First-principles data

Formula; Space group; Theory; Calculated band-gap energy [eV]
C12H28N4O2P2; P-1; HSE; 4.02